DFT results

When the gallium–sulfur complex (Ga_As–S_As) in AsGa (charge 0, spin 1/2, about C1 symmetry, nucleus: S with 4 Ga at 2.43 to 2.52 Å, part of the defect, 4.06 Å from the atom with the most spin) is calculated with HSE06 (remark: sensitive to the k-mesh; the isotropic part lacks core polarization), the smallest-magnitude principal component of A(³³S) is -1.14 MHz, the ³³S HFC tensor principal component (intermediate in magnitude) is -1.52 MHz and the ³³S principal hyperfine coupling constant of largest magnitude is -1.75 MHz. We ran HSE06 on the sulfur–tungsten complex (S_O–W_Hf) in m-HfO2 (charge +1, spin 1/2, on the O site with 4 Hf at a mean 2.20 Å, about C1 symmetry, nucleus: S with 1 W at 2.27 Å and 3 Hf at 2.44 to 2.50 Å, part of the defect, 2.27 Å from the atom with the most spin) (remark: the isotropic part lacks core polarization) and found that its smallest-magnitude principal component of A(³³S) is -1.74 MHz, its ³³S HFC tensor principal component (intermediate in magnitude) is -9.06 MHz and its ³³S principal hyperfine coupling constant of largest magnitude is -11.9 MHz.